Formula & Space group & System & Functional & Remark & Result \\
\hline
rhombohedral GaBP₂ & R3m & - & DFT-PBEsol & - & shear modulus (Hill average) 77.61 GPa; Young's modulus (Hill average) 189.0 GPa; elastic constant C11 210.8 GPa; elastic constant C12 53.53 GPa; elastic constant C13 50.28 GPa \\
BaCaCo2Si2 & P4mm & - & DFT-PBEsol & - & volume 22 Å³ per atom \\
monoclinic NbV₇B₈ & C2 & +3% biaxial strain in the (001) plane & DFT-PBEsol & - & volume 10 Å³ per atom \\
orthorhombic CuAlSSe & I2₁2₁2₁ & +3% biaxial strain in the (010) plane & HSEsol & - & calculated band gap 2.4 eV \\
La4IrSeS2 & P2/m & +1.2% uniaxial strain along [001] & DFT-r2SCAN & - & longest distance from La to its first shell of neighbours 3.111 Å; mean transverse strain -0.330 % \\
hexagonal RbTlSc₂Te₄ & P6̄m2 & - & DFT-HSE06 & - & volume 33 Å³ per atom \\
orthorhombic La₃Rh₄Ge₄ & Immm & -3% biaxial strain in the (001) plane & DFT-r2SCAN & - & volume 20 Å³ per atom \\
rhombohedral LuZn₂SbO₆ & R3 & - & MACE-MPA-0 (machine-learned potential) & without LO-TO splitting & highest zone-center phonon 684 cm⁻¹ \\
thiourea (CH4N2S) & Pnma & +2.4% uniaxial strain along [001] & DFT-r2SCAN & - & hole mass (harmonic mean over directions) 1.550 m_e \\
triclinic Pb₃HgSe₄ & P1 & - & DFT-HSE06 & - & calculated band gap 1.0 eV \\
YAlB2O6 & R-3 & - & TASK & doubtful & hole mass (harmonic mean over directions) 2.574 m_e \\
Ti4Rh4AsP3 & P-43m & - & DFT-HSE06 & - & onset of strong absorption (10 per μm) 2.808 eV; reflectance at 589 nm 37.86 %; refractive index at 589 nm 4.199; extinction coefficient at 589 nm 0.009; refractive index at 193 nm 1.535; extinction coefficient at 193 nm 2.511 \\